DFT results

Crystal	Space group	System	Method	Remark	Result
bare W(110)	-	C atom (in C6H6N; bonded to H and 2 C, and to 2 W of the surface) of the adsorbed product of the step aniline → NHPh* + H* (aniline dissociates at a bond to H), coverage 0.88 per nm²	RPBE ΔSCF on r²SCAN+rVV10 geometries	not checked against measurements; the product may have lower forms	core-level C 1s binding-energy shift (relative to C bonded to H and 2 C in gaseous aniline, 1.39 and 1.40 Å from its heavy neighbours, after adding the adsorbate-free surface's work function) -0.61 eV
decomposition of surface-bound Al(C<sub>2</sub>H<sub>5</sub>)F<sub>2</sub> to surface-bound AlF<sub>2</sub> and C<sub>2</sub>H<sub>5</sub> on aluminum-terminated RuAl(100)	-	-	harmonic transition-state theory on rev-vdW-DF2	this method missed its lab check on barriers	log10 of the forward rate constant in s⁻¹ (200 °C) -0.8; log10 of the forward rate constant in s⁻¹ (300 °C) 1.6; log10 of the forward rate constant in s⁻¹ (400 °C) 3.3; log10 of the backward rate constant in s⁻¹ (300 °C, per site at unit coverages) 7.2; log10 of the reaction probability per collision from the gas (300 °C) 0.0
TiF<sub>2</sub>Cl + Cl⁻ channel of DEA to gaseous TiF<sub>2</sub>Cl<sub>2</sub>	-	-	B2GP-PLYP-D3(BJ)//ωB97X-D3(BJ)	not checked against measurements	thermochemical threshold energy at 0 K 0.49 eV
P adatom overlayer on Ni/Si-terminated NiSi(111)	-	1.16 nm² cell	r²SCAN+rVV10//rev-vdW-DF2	not checked against measurements	mean formation energy per adsorbate (13.8 per nm², against PH3(g) and H2(g)) -0.43 eV; mean formation energy per adsorbate (15.5 per nm², against PH3(g) and H2(g)) -0.22 eV
a free-standing (111) film of 4 cation layers cut from polar orthorhombic (Pca21) ZrO2	-	polar axis c, 1×2 cell, with 1 × (O²⁻ added on the positive face and O²⁻ taken off on the negative face) per 92 Å² cell	r²SCAN+rVV10	not checked against measurements	surface energy (mean of both faces) 1.52 J/m²; energy relative to the bulk monoclinic (P21/c) phase 576.2 meV per cation; energy of the crystal that it was cut from relative to the bulk monoclinic (P21/c) phase 34.8 meV per cation; energy change from the bare film (per pair of charges put on the faces, negative if favorable) -0.455 eV; vacuum level at the polarization's positive face minus that at its negative face 0.23 eV; change in ionisation energy from the bare film (from the bulk band edge, mean of both faces) -0.18 eV
splitting of chemisorbed Mo(CH<sub>2</sub>CHCCH<sub>2</sub>) into a molybdenum adatom and adsorbed CH<sub>2</sub>CHCCH<sub>2</sub> on Mo(110)	-	-	harmonic transition-state theory on rev-vdW-DF2	this method missed its lab check on barriers	log10 of the backward rate constant in s⁻¹ (300 °C, per site at unit coverages) 6.9
clean Si(001)-2×1, strained by +3.0% in its plane	-	reaction Pb (adatom) + Si (top layer) → Pb (top layer) + Si (adatom) (an adatom's exchange into the top layer), 2.51 nm² cell	RPBE//r²SCAN+rVV10	not checked against measurements	reaction energy 0.47 eV
CH3N adsorbed on Al/Sc-terminated Al3Sc(111)	-	-	optB88-vdW//rev-vdW-DF2	the same calculation in rev-vdW-DF2 missed its lab check	formation energy (against CH4(g), NH3(g) and H2(g)) -0.43 eV
rearranged configuration of clean monoclinic HfO<sub>2</sub>(001) after HCl adsorption at 0.9 molecules/nm²	-	reaction HCl(g) → HCl(surface, split or whole), 1.05 nm² cell	HSE06//r²SCAN+rVV10	not checked against measurements	mean reaction energy (from zero up to this coverage) -2.51 eV
SiClF3 adsorbed on Si-terminated NiSi2(111)	-	-	rev-vdW-DF2	this method missed its lab check	adsorption energy (negative if bound) -0.26 eV; formation energy (against HF(g), SiH4(g), HCl(g) and H2(g)) -4.90 eV
the gas-phase dissociative electron attachment e⁻ + SiH2(AsH3) → SiH2⁻ + AsH3	-	-	PBE0-D3(BJ)//ωB97X-D3(BJ)	not checked against measurements	thermochemical threshold energy at 0 K -0.26 eV
amorphous InGaZnO4	-	O atom (bonded to 1 In, 1 Ga and 1 Zn; to 1 In, 1 Ga and 2 Zn without the defect; 3.62 Å from the defect) at interstitial H (charge -1; as a hydroxyl; nearest metals Zn at 2.4 Å, Ga at 2.5 Å, Ga at 2.5 Å, In at 2.7 Å and Zn at 3.2 Å)	DFT-r2SCAN	not checked against measurements; a learned potential made the glass; metals trap two of the electrons, and in HSE06 such forms are almost never as stable as charge +1; includes a lasting rearrangement of the glass; without the cell's charged background, about 0.2 eV higher per unit of positive charge; with the core hole its sign may differ	initial-state O 1s binding-energy shift (relative to its element's mean in the defect-free film) -0.12 eV; initial-state O 1s binding-energy shift (relative to the same atom without the defect) -0.27 eV
BN	F-43m	Zn on B's site, charge +1, 2 unpaired electrons	DFT-r2SCAN	rough, as its spin state depends on the k-points	displacement of Zn from the lattice site 0.02 Å
2,2,6,6-tetramethyl-3,5-heptanedione (enol) adsorbed on amorphous Al2O3 with 7.2 OH per nm²	-	coverage 0.45 per nm², intact	r²SCAN+rVV10	one small patch, and a learned potential made the glass; the surface is metastable, as it has a lower form	shortest bond from adsorbate O to surface Al 1.89 Å; shortest hydrogen bond (O-H···O, from the adsorbate's H to the acceptor) 1.74 Å; largest change in O-H bond length on adsorption -0.033 Å; largest change in C-C bond length on adsorption -0.014 Å; largest change in C-O bond length on adsorption 0.011 Å
4H-SiC	P6<sub>3</sub>mc, #186	nickel on the silicon site, 4H polytype, hexagonal (h) Si site, charge -1, 3 unpaired electrons, no free-carrier scattering, 1e20 defects/cm³	HSE06 (partly with r²SCAN force constants) + T-matrix and Boltzmann transport	the same calculation in r2SCAN missed its lab check on dopants that give free carriers; leaves out scattering by the defect's spin or reorientation; from a small supercell, whose images affect the defect strongly	mean phonon-defect scattering rate from the mass change alone (2 THz) 0.093 ns⁻¹; mean phonon-defect scattering rate from the mass change alone (3 THz) 0.55 ns⁻¹; mean phonon-defect scattering rate from the mass change alone (4 THz) 2.2 ns⁻¹; mean phonon-defect scattering rate from the mass change alone (6 THz) 29 ns⁻¹; mean phonon-defect scattering rate from the mass change alone (8 THz) 110 ns⁻¹; mean phonon-defect scattering rate from the mass change alone (12 THz) 48 ns⁻¹
gaseous Rh(PMe3)⁺	-	triplet, cation of: (trimethylphosphine)rhodium	ωB97M-V//ωB97X-D3(BJ)	the singlet is spin-contaminated, so the true gap may differ much	electronic energy of the singlet relative to the triplet 0.16 eV
diamond cubic Si	Fd-3m, #227	substitutional potassium	DFT-r2SCAN	may be far off, from a poor partition	Bader charge of the K atom (defect charge 0) 0.67 e; Bader charge of the K atom (defect charge -1) 0.65 e
fluorine substituting for oxygen in amorphous indium gallium zinc oxide (In:Ga:Zn = 5:1:6)	-	at an O site originally bonded to Zn at 1.97 Å, In at 2.05 Å, In at 2.12 Å, Zn at 2.33 Å, Fermi level at the conduction band minimum, against ½F2 and ½O2	DD-PBE0	a learned potential made the glass; not checked against measurements; one site in one model	formation energy (charge +1) -0.99 eV
F on O's site in amorphous In-Ga-Zn oxide (In:Ga:Zn = 1:2:1)	-	at an O site originally bonded to Ga at 1.86 Å, In at 2.06 Å, In at 2.16 Å, Fermi level at the conduction band minimum, against ½F2 and ½O2	DFT-r2SCAN	a learned potential made the glass; not checked against measurements; one site in one model; may include the glass's own relaxation	formation energy (charge +1) -0.78 eV
amorphous In-Ga-Zn oxide (In:Ga:Zn = 1:1:2)	-	Zn atom (bonded to 4 O; 2.32 Å from the defect) at interstitial H (charge -1; as a hydroxyl; nearest metals Zn at 2.3 Å, Zn at 2.5 Å, Zn at 2.6 Å, In at 2.9 Å and Zn at 2.9 Å)	DFT-r2SCAN	not checked against measurements; a learned potential made the glass; it may ionize in a larger cell; metals trap two of the electrons, and in HSE06 such forms are almost never as stable as charge +1; includes a lasting rearrangement of the glass; without the cell's charged background, about 0.2 eV higher per unit of positive charge; with the core hole its sign may differ	initial-state Zn 1s binding-energy shift (relative to its element's mean in the defect-free film) 0.07 eV; initial-state Zn 1s binding-energy shift (relative to the same atom without the defect) 0.27 eV
gaseous IrO2Cl	-	name: chlorodioxoiridium	ωB97X-D3(BJ)	-	harmonic wavenumber (mode 1 of 6 in ascending order) 175 cm-1; harmonic wavenumber (mode 2 of 6 in ascending order) 224 cm-1; harmonic wavenumber (mode 3 of 6 in ascending order) 286 cm-1; harmonic wavenumber (mode 4 of 6 in ascending order) 426 cm-1; harmonic wavenumber (mode 5 of 6 in ascending order) 1044 cm-1; harmonic wavenumber (mode 6 of 6 in ascending order) 1104 cm-1
the reaction Ti(NH2)F3* → TiF3* + NH2* on N/Ti-terminated TiN(100)	-	-	RPBE//rev-vdW-DF2	this method puts whole depositions too far uphill	reaction energy (each species adsorbed separately) 1.55 eV
O vacancy with extra NH, near the a-HfO<sub>2</sub>/a-In<sub>2</sub>O<sub>3</sub> interface	-	0.6 Å into the amorphous In2O3 from interface 1	DFT-HSE06	one site in one model; the passivant doesn't stay bonded at the defect	net spin moment (charge state +3) 1 μB; largest Hirshfeld spin of one atom, on N (charge state +3) 0.58 μB
clean (0001) facet of Ru	-	isopropoxodimethylaluminium adsorbed on a full inhibitor layer of (dimethylamino)trimethylsilane (bound by SiMe3(NMe2) → SiC5H14N* + ½ H2; 1.9 per nm²), 1.57 nm² cell	optB88-vdW//r²SCAN+rVV10	not checked against measurements; the inhibitors move aside, over an unknown barrier	molecular adsorption energy (negative if bound) -1.13 eV
reaction Al(CH2CHCH2)(N(CH3)2)* → Al(N(CH3)2)* + CH2CHCH2* on Al/Ir-terminated IrAl(110)	-	-	r²SCAN+rVV10//rev-vdW-DF2	this method puts whole depositions too far uphill	reaction energy (each species adsorbed separately) -0.48 eV
gas-phase reaction BiEt3 + NH3 → BiEt2(NH2) + C2H6	-	-	transition-state theory on ωB97M(2)//PBE0-D3(BJ)	not checked against measurements; the barrier from the reactants' complex may be much higher	log10 of the rate per molecule in s⁻¹ under 100 Pa of the co-reactant (200 °C) -18.4; log10 of the rate per molecule in s⁻¹ under 100 Pa of the co-reactant (300 °C) -14.6; log10 of the rate per molecule in s⁻¹ under 100 Pa of the co-reactant (400 °C) -12.0
the gas-phase dissociative electron attachment e⁻ + AlMe(NH2)2 → AlMe(NH2)⁻ + NH2	-	-	PBE0-D3(BJ)//ωB97X-D3(BJ)	not checked against measurements	thermochemical threshold energy at 0 K 3.57 eV
3-layer stack of InSe in AbbA CaaC AbbA stacking	-	sites lettered from the bottom, anions in capitals	optB86b-vdW	not checked against measurements	valence band maximum relative to the vacuum above -5.678 eV; conduction band minimum relative to the vacuum above -4.878 eV
interstitial N at the coincidence interface of NiAl(110) with Ta-terminated WC-type TaN(0001)	-	most stable site, one solute atom per 1.51 nm², matched at 13:20 surface cells, rotated by 16.1°, TaN strained by 1.5% and -0.6%	DFT-r2SCAN	an idealized interface, with no sites tried inside the TaN	shortest N-Al distance from the solute 1.90 Å; shortest N-Ni distance from the solute 1.97 Å; shortest N-Ta distance from the solute 2.06 Å; Bader charge of the N solute -1.92 e; Voronoi volume of the N solute 9.4 Å³
Al on Ti's site in a stack of amorphous Al2O3 between TiN(001) electrodes	-	in the electrode's outer plane at interface 1, at a site bonded to 5 N + 1 O, 8.6×10¹³ per cm²	LAK	one site in one model; only its sign was checked against measurements	shift of the electron barrier (positive if the effective work function rises) -0.04 eV
wurtzite-type Al<sub>0.67</sub>Sc<sub>0.33</sub>N with yttrium substituted on 16.7% of the cation sites	-	(0001) film at +1% biaxial strain, one quasi-random Al24Sc16Y8N48 cell	DFT-PBEsol	not checked against measurements	static permittivity perpendicular to c (at fixed strain) 11.39; static permittivity along c (at fixed strain) 18.89
t-Hf<sub>0.5</sub>Zr<sub>0.5</sub>O<sub>2</sub>:Gd (P42/nmc) with 6.25% Gd on the cation sublattice and 1.56% charge-compensating V_O on the O sublattice	-	clamped to the polar phase's (111) plane at +3% biaxial strain, in its own lowest orientation, one quasi-random Hf15Zr15Gd2O63 cell	r²SCAN+rVV10	the tetragonal cell is distorted, and is tetragonal only on average	effective coordination number of O 3.3; mean bond length of O 2.151 Å